Simulation summary

cubic BiInIr [F-43m, no. 216] / PET-OMAD-S (machine-learned potential) / ΔH_f 0.0 eV atom⁻¹
monoclinic In5As3Sb2 [Cm, no. 8], neutral vacant In site (Va_In) (site 1 of 5), 30-atom cell, chemical potentials of the pure elements / MACE-MPA-0+D3(BJ) (machine-learned potential) / defect formation enthalpy ΔH_f 1.7 eV
hexagonal AlNbTiC [P-6m2, no. 187], neutral interstitial He atom (He_i), 32-atom supercell / r2SCAN / density of states within about 0.4 eV of the Fermi energy 0.325 states/eV per atom
orthorhombic NbTaCS [Imm2, no. 44] / PBEsol / v_t (polycrystal) 4.114 km/s / Debye temperature derived from elastic moduli 574.3 K
trigonal NbTiC [P3m1, no. 156] / PBEsol (remark: doubtful: the cell is unstable against strain in DFT) / elastic stiffness coefficient c11 400.2 GPa / elastic stiffness coefficient c12 98.78 GPa / elastic stiffness coefficient c13 85.22 GPa / elastic stiffness coefficient c33 342.9 GPa / elastic stiffness coefficient c44 -38.78 GPa
tetragonal PdHf2 [I4/mmm, no. 139], neutral vacant Hf site (Va_Hf), Hf-rich limit, 27-atom supercell / SevenNet-0 (machine-learned potential) / defect formation enthalpy ΔH_f 2.5 eV
Ga2TeSe [R3m], sheet, 2 layers / PBE+D3(BJ) / ⟨d_NN⟩ 2.518 Å / thickness d from the bottommost to the topmost atom 13.06 Å / mean interlayer distance 8.146 Å
CsRbAgSbCl6 [F-43m], Zn substituting for Sb, 1 in 4 / r2SCAN (remark: doubtful: the cell's symmetry or starting geometry may have kept it from a lower structure) / average bond length at the dopant site (6 nearest neighbors) 2.500 Å
orthorhombic Ge3Si3N8 [Imm2, no. 44], neutral Si antisite on the Ge site (Si_Ge) (4-fold site), 28-atom supercell / r2SCAN / computed width of the largest electronic gap close to E_F 2.358 eV / computed ε(lowest unoccupied) − ε(highest occupied) 2.358 eV
monoclinic LaTaO4 [P21/c], (001) surface, 3.8 Å film / PBE / conduction band minimum below the vacuum level 1.6 eV
orthorhombic TiHfGe2Si2 [F222, no. 22], (1 1 0) surface plane, d_slab = 8.7 Å / PBE / specific surface energy 1.8 J m⁻²
trigonal W3TaTi2 [P3m1, no. 156] / PBEsol / ΔH_f -0.1 eV atom⁻¹
CoAuAgGa [P4mm], (110) surface, 4.1 Å film / PBEsol / density of states within about 0.2 eV of the Fermi energy 0.993 states/eV per atom
hexagonal AgLi2P [P63/mmc, no. 194], (0001) surface plane, d_slab = 11.5 Å / PW91 / specific surface energy 0.4 J m⁻²
tetragonal Si3C2Ge [I-4m2, no. 119], (1 0 0) surface plane, d_slab = 4.9 Å / MACE-MPA-0 (machine-learned potential) / specific surface energy 1.5 J m⁻²
tetragonal PdCs2I6 [I4/mmm, no. 139], (1 0 0) surface plane, d_slab = 18.5 Å / PBE / specific surface energy 0.1 J m⁻²